DFT results

According to MACE-MPA-0 (machine-learned potential), a neutral Sn-site vacancy (site 3 of 3) in Sn3GeO5 (space group P2_1) (supercell size: 36 atoms, reference: pure elements) has a formation energy E_f of 1.77 eV. At the PBEsol level, neutral antisite Mo on the Nb sublattice in NbMo6 (space group R-3) (supercell of 35 atoms, under niobium-rich conditions) shows a formation energy E_f of 0.28 eV. At the SOGGA level, neutral antisite Cd on the Te sublattice (site 4 of 7) in Pb3CdSn3Te7 (space group P1) (supercell size: 28 atoms, reference: pure elements) (remark: doubtful: it includes the strain energy of another functional's geometry) shows a formation energy E_f of 1.98 eV. At the PET-MAD-S 1.6 (machine-learned potential) level, a neutral Ti-site vacancy (7-fold site) in Zr3Ti4NiSi8 (space group Pm) (supercell size: 32 atoms, reference: pure elements) shows a formation energy E_f of 3.31 eV. At the HSE06 level, a neutral F-site vacancy (site 2 of 3) in cesium tin fluoride (space group Pnma) (supercell size: 40 atoms, reference: pure elements) (remark: doubtful: it includes the strain energy of another functional's geometry) shows a formation energy E_f of 5.01 eV. At the r2SCAN+rVV10 level, a neutral Br interstitial in La2GeBr2 (space group P-3m1) (supercell size: 35 atoms, reference: pure elements) shows a formation energy E_f of -0.81 eV. According to PET-OMAD-S (machine-learned potential), neutral antisite Ru on the Al sublattice in RuAl12 (space group Im-3) (supercell of 26 atoms, under aluminum-rich conditions) has a formation energy E_f of 0.47 eV. At the PET-OMAD-S (machine-learned potential) level, neutral antisite Ag on the Ga sublattice (next to 6 Ag and 6 Ga) in Ag6ZnGa5 (space group C2/m) (supercell size: 36 atoms, reference: pure elements) (remark: doubtful: it relaxed to a cell whose proportions differ from the given one's by over 8%) shows a formation energy E_f of -0.06 eV. At the r2SCAN level, a neutral Se vacancy (4-fold site) in Rb2Se5 (space group C2/m) (28-atom cell, Se-rich) shows a formation energy E_f of 1.09 eV. At the TM level, a neutral La-site vacancy in LaRu2Ga3 (space group P6/mmm) (supercell size: 36 atoms, reference: pure elements) (remark: doubtful: it includes the strain energy of another functional's geometry) shows a formation energy E_f of 4.28 eV. At the r2SCAN level, neutral interstitial O in Ir4Rh5 (space group I4/mmm) (supercell of 27 atoms, under rhodium-rich conditions) shows a formation energy E_f of 2.77 eV. According to MS0, neutral interstitial H in Nb3Ru (space group Fm-3m) (supercell size: 32 atoms, reference: pure elements) (remark: doubtful: it includes the strain energy of another functional's geometry) has a formation energy E_f of 0.07 eV. At the HSE06 level, neutral antisite As on the In sublattice (site 1 of 3) in In3Al3P5As (space group P1) (supercell size: 24 atoms, reference: pure elements) (remark: doubtful: it includes the strain energy of another functional's geometry) shows a formation energy E_f of 2.30 eV. According to r2SCAN+rVV10, a neutral Hf-site vacancy in In2HfSe3 (space group P2_1/m) (supercell size: 48 atoms, reference: pure elements) (remark: doubtful: it includes the strain energy of another functional's geometry) has a formation energy E_f of 4.42 eV. According to vdW-DF-C09, a neutral S interstitial in HgZn5S6 (space group P3m1) (supercell size: 48 atoms, reference: pure elements) (remark: doubtful: it includes the strain energy of another functional's geometry) has a formation energy E_f of 1.37 eV. According to r2SCAN, a neutral Ag-site vacancy in La5Ag2Zn (space group I4/mcm) (supercell size: 32 atoms, reference: pure elements) has a formation energy E_f of 1.09 eV.